Computed values

## rhombohedral TlPaS3 in R-3, no. 148
r2SCAN+rVV10 results
V_zz at the Tl nucleus: 1.81 ×10²¹ V/m²
thallium electric field gradient (EFG) asymmetry parameter: 0.00
V_zz at the Pa nucleus: -3.79 ×10²¹ V/m²
protactinium electric field gradient (EFG) asymmetry parameter: 0.00
V_zz at the S nucleus: -1.45 ×10²¹ V/m²
sulfur electric field gradient (EFG) asymmetry parameter: 0.99

## K2LiPuCl6 in P21/c
r2SCAN+rVV10 shifted to the HSE06 gap results
photon energy at which the direct absorption coefficient reaches 1 μm⁻¹: 3.99 eV
calculated E_onset − E_g: 0.33 eV
photon energy at which the direct absorption coefficient reaches 10 μm⁻¹: 6.21 eV
589 nm absorption coefficient due to k-conserving transitions: 0.00 per μm
ideal solar conversion efficiency of a 0.5 micron thick PV cell without phonon-assisted absorption: 0.1 %

## monoclinic KSrCoBr5 in C2/c, no. 15
r2SCAN+U+rVV10 results
shortest Co–Br bond length: 2.42 Å
shortest Sr–Br bond length: 2.91 Å
shortest K–Br bond length: 3.17 Å

## monoclinic Cs4AgAuAs2 in C2/m, no. 12
r2SCAN+rVV10 shifted to the HSE06 gap results
calculated E_onset − E_g: 0.25 eV
photon energy at which the direct absorption coefficient reaches 10 μm⁻¹: 2.31 eV
589 nm absorption coefficient due to k-conserving transitions: 6.1 per μm
ideal solar conversion efficiency of a 0.5 micron thick PV cell without phonon-assisted absorption: 24.8 %

## Cs2CeI6 in Fm-3m
r2SCAN+rVV10 results
electron density-of-states effective mass: 32 m₀
conduction-band effective DOS at room temperature: 4.6e+21 per cm³
energy difference between the first and second conduction bands: 0.17 eV
m_h*: 1.1 m₀
m*_DOS,h: 4.6 m₀
effective density of states at the valence band edge at room temperature: 2.5e+20 per cm³

## tetragonal MgHf2Cu2 in P4/mbm, no. 127
r²SCAN results
electronic density of states N(E_F) with SO coupling: 0.70 per eV per atom
spin-orbit-corrected cohesive energy E_coh: 4.42 eV per atom

## monoclinic CaAc2RhO6 in P21/c, no. 14
r²SCAN results
V/N: 14.2 A^3/atom

## RbCdCl2F in P4/mmm
r2SCAN+rVV10 results
electron density-of-states effective mass: 0.34 m₀
conduction-band effective DOS at room temperature: 5e+18 per cm³
energy difference between the first and second conduction bands: 3.22 eV
m_h*: 0.75 m₀
m*_DOS,h: 2.0 m₀
effective density of states at the valence band edge at room temperature: 7.1e+19 per cm³